ordered Ga₀.₆₂₅Al₀.₃₇₅N (Pm, #6), substitutional In on the Ga site (site 2 of 5), 20% In substitution by HSE06 hybrid DFT => calculated largest gap near E_F 3.089 eV, calculated energy of the lowest unoccupied state relative to the highest occupied state 3.089 eV
3C-SiC (F4̄3m, #216), substitutional Fe on the Si site, 1 out of 27 by HSE06 hybrid DFT => calculated largest gap near E_F 1.938 eV, calculated energy of the lowest unoccupied state relative to the highest occupied state 1.938 eV [lab value: undoped SiC (β (cubic, diamond-type), F-43m): band gap 2.2 eV]
NbLi₅O₅ (C2/c, #15), neutral O vacancy (site 3 of 3), 44-atom supercell by DFT-LDA => calculated largest gap near E_F 2.669 eV, calculated energy of the lowest unoccupied state relative to the highest occupied state 0.821 eV
Cd2Zn3O5 (Imm2), Ga substituting for Cd, 1 in 6 by HSE06 hybrid DFT => calculated largest gap near E_F 1.406 eV, calculated energy of the lowest unoccupied state relative to the highest occupied state 0.000 eV [lab value: Cd0.4Zn0.6O (alloy, wurtzite, P63mc): optical gap 2.95 eV (direct, electrodeposited polycrystalline film, optical transmission)]
CaSO₄ (P6₄22, #181), substitutional Y on the Ca site, 1 out of 6 by HSE06 hybrid DFT => calculated largest gap near E_F 6.695 eV, calculated energy of the lowest unoccupied state relative to the highest occupied state 0.612 eV, total spin moment m_s of the cell 1 μ_B, maximum site-projected spin moment 0.592 μ_B
NiBa₂Te₄O₁₀Cl₂ (P1̄, #2), neutral Te vacancy (3-fold site), 38-atom supercell by DSH (remark: doubtful) => calculated largest gap near E_F 2.585 eV
WCoCa₂O₆ (P2₁/c, #14), neutral W vacancy, 40-atom supercell by PBE0-1/3 => calculated largest gap near E_F 3.083 eV, calculated energy of the lowest unoccupied state relative to the highest occupied state 3.083 eV, total spin moment m_s of the cell 14 μ_B, maximum site-projected spin moment 3.090 μ_B
W₃S₄Te₂ (Cm, #8) by HSE06+D3(BJ) => calculated largest gap near E_F 1.079 eV, calculated energy of the lowest unoccupied state relative to the highest occupied state 1.079 eV
ordered Ga₀.₇₅Al₀.₂₅P (I2₁2₁2₁, #24), neutral Ga-on-Al antisite defect, 32-atom supercell by DFT (PBEsol) => calculated largest gap near E_F 1.472 eV, calculated energy of the lowest unoccupied state relative to the highest occupied state 1.472 eV
W3MoSSe7 (Pm), neutral W-on-Se antisite (site 4 of 7), 24-atom cell by DD-r2SCANH (remark: doubtful: the moment doesn't fit the electron count, so bands are partly filled on this k-mesh) => calculated largest gap near E_F 0.502 eV, calculated energy of the lowest unoccupied state relative to the highest occupied state 0.000 eV, total spin moment m_s of the cell 1.5 μ_B, maximum site-projected spin moment 1.040 μ_B
Zn₃Cd₃S₄Se₂ (P4̄m2, #115), neutral Zn vacancy (next to 4 S), 24-atom supercell by DD-r2SCANH (remark: doubtful: the moment doesn't fit the electron count, so bands are partly filled on this k-mesh) => calculated largest gap near E_F 1.831 eV, calculated energy of the lowest unoccupied state relative to the highest occupied state 0.000 eV, total spin moment m_s of the cell 1 μ_B, maximum site-projected spin moment 0.219 μ_B
ZrI₂Cl (Amm2, #38) by HSE06+D3(BJ) (remark: doubtful) => calculated largest gap near E_F 0.968 eV
Cs3H2F (P-3m1) by r2SCAN meta-GGA => calculated largest gap near E_F 3.211 eV, calculated energy of the lowest unoccupied state relative to the highest occupied state 3.211 eV
2H-WTe₂ (P6₃/mmc, #194) by HSE06 hybrid DFT => calculated largest gap near E_F 1.231 eV, calculated energy of the lowest unoccupied state relative to the highest occupied state 1.231 eV [lab value: WTe2 (1T', 6-layer polytype): band gap 0.06 eV (quantum spin Hall monolayer on bilayer graphene/6H-SiC, ARPES)]
SnGe₆STe₆ (Cm, #8), neutral interstitial O atom, 42-atom supercell by sX-LDA => calculated largest gap near E_F 0.512 eV, calculated energy of the lowest unoccupied state relative to the highest occupied state 0.000 eV
TaS₂H (R3m, #160), substitutional Se on the S site (site 1 of 2), 1 out of 14 by HSE06+D3(BJ) => calculated largest gap near E_F 2.684 eV, calculated energy of the lowest unoccupied state relative to the highest occupied state 2.684 eV
Au₂AgCsSe₂ (C2/m, #12), neutral Cs vacancy, 36-atom supercell by vdW-DF => calculated largest gap near E_F 2.000 eV, calculated energy of the lowest unoccupied state relative to the highest occupied state 0.000 eV
ordered Mg₀.₅Zn₀.₅Se (Cm, #8) by DD-r2SCANH => calculated largest gap near E_F 3.415 eV, calculated energy of the lowest unoccupied state relative to the highest occupied state 3.415 eV
cubic CdS (F4̄3m, #216), substitutional Sb on the Cd site, 1 out of 16 by r2SCAN meta-GGA => calculated largest gap near E_F 1.372 eV, calculated energy of the lowest unoccupied state relative to the highest occupied state 0.000 eV [lab value: undoped CdS (sphalerite, F-43m): band gap 2.42 eV (298 K)]
SnSrGeO₅ (C2/c, #15), neutral interstitial O, 32-atom supercell by HSE06 hybrid DFT => calculated largest gap near E_F 3.995 eV, calculated energy of the lowest unoccupied state relative to the highest occupied state 3.995 eV
KH₃Cu₂P₂O₈F₂ (C2/m, #12) by HSE06 hybrid DFT (remark: doubtful) => calculated largest gap near E_F 3.941 eV
Al₂PBi (I4̄2d, #122), substitutional Ge on the P site, 1 out of 8 by HSE06 hybrid DFT => calculated largest gap near E_F 1.157 eV, calculated energy of the lowest unoccupied state relative to the highest occupied state 0.000 eV
Al₂CaO₄ (P2₁/m, #11), substitutional Sn on the Ca site, 1 out of 4 by DD-RSH-CAM => calculated largest gap near E_F 5.850 eV, calculated energy of the lowest unoccupied state relative to the highest occupied state 5.850 eV
chalcopyrite InAgS₂, substitutional Au on the In site, 1 out of 8 by HSE06 hybrid DFT => calculated largest gap near E_F 1.085 eV, calculated energy of the lowest unoccupied state relative to the highest occupied state 0.000 eV [lab value: undoped InAgS2 (chalcopyrite, I-42d): band gap 1.9 eV (298 K, low-temperature form)]
MnIn₂ZnO₆ (R3, #146) by HSE06 hybrid DFT => calculated largest gap near E_F 3.501 eV, calculated energy of the lowest unoccupied state relative to the highest occupied state 3.501 eV, maximum site-projected spin moment 2.788 μ_B
GaCuMg₂Se₄ (I4̄2m, #121) by HSE06 hybrid DFT => calculated largest gap near E_F 2.225 eV, calculated energy of the lowest unoccupied state relative to the highest occupied state 2.225 eV
VAgO₃ (P1, #1), substitutional Au on the Ag site (site 2 of 4), 1 out of 8 by r2SCAN meta-GGA => calculated largest gap near E_F 1.503 eV, calculated energy of the lowest unoccupied state relative to the highest occupied state 1.503 eV
Cu₄P₃Se₄ (P1̄, #2), substitutional Si on the P site (site 2 of 3), 1 out of 12 by HSE06 hybrid DFT => calculated largest gap near E_F 1.600 eV, calculated energy of the lowest unoccupied state relative to the highest occupied state 0.000 eV
V₂NiO₆ (Amm2, #38) by CAM-B3LYP => calculated largest gap near E_F 6.312 eV, calculated energy of the lowest unoccupied state relative to the highest occupied state 6.312 eV, maximum site-projected spin moment 1.737 μ_B
ordered In₀.₂₅Al₀.₇₅P₀.₂₅As₀.₇₅ (Pmm2, #25), neutral P-on-In antisite defect, 32-atom supercell by DD-RSH-CAM (remark: doubtful: the k-points may have missed a band edge, or a crossing of bands) => calculated largest gap near E_F 0.693 eV, calculated energy of the lowest unoccupied state relative to the highest occupied state 0.693 eV
PtSi₃As₂ (P1, #1) by rev-vdW-DF2 => calculated largest gap near E_F 0.288 eV, calculated energy of the lowest unoccupied state relative to the highest occupied state 0.288 eV
ordered In₀.₅Ga₀.₅S₀.₂₅Se₀.₇₅ (Pm, #6), neutral Ga vacancy (next to 1 Ga, 2 S and 1 Se), 32-atom supercell by HSE06+D3(BJ) (remark: doubtful: the moment doesn't fit the electron count, so bands are partly filled on this k-mesh) => calculated largest gap near E_F 0.951 eV, calculated energy of the lowest unoccupied state relative to the highest occupied state 0.000 eV, total spin moment m_s of the cell 0.750 μ_B, maximum site-projected spin moment 0.151 μ_B